Simulation summary

formula; symmetry; method; remark; energy of mixing from Al5GaN6 and In5GaN6 in the P31m structure [meV/atom]
monoclinic Al2In3GaN6; Cm; PBEsol+D3; doubtful: it includes the strain energy of another functional's geometry; 20.62